Computed values

At the PBEsol level, cubic ordered NaBr₀.₂₅Cl₀.₇₅ (space group Pm3̄m) shows a total (electronic + ionic) dielectric constant of 7.